HSE06 hybrid DFT predicts that a neutral As monovacancy (V_As) (site 4 of 7) in AlGa3In3As7 [P1, #1] (28-atom host supercell, chemical potentials taken from the elemental phases) (remark: doubtful: it includes the strain energy of another functional's geometry) has a formation energy of 3.27 eV.